| compound | case | theory | remark | result |
|---|---|---|---|---|
| amorphous Al2O3 on amorphous InGa3Zn2O8 | Al atom (bonded to 5 O at 1.79 to 2.12 Å; bonded to the added O; 2.7 Å into the amorphous Al2O3 from the interface) at interstitial O (charge 0; 2.9 Å into the amorphous Al2O3 from the interface) in a stack | HSE06 | one small model of the interface; includes a wider rearrangement of the stack | IAO partial charge on Al in the ground state 1.32 e |
| pristine Mo(110) slab | band of the antisymmetric Co-C stretch of CH bonded to two C and Co (one mode per cell) at the reacting site after the step CoCp(CO)2 → Co(C5H5)(CO)* + CO*, 1.1 nm² cell | rev-vdW-DF2 | not checked against measurements; the product may have lower forms | per-cell infrared absorption intensity for light polarized normal to the surface 0.1 km/mol |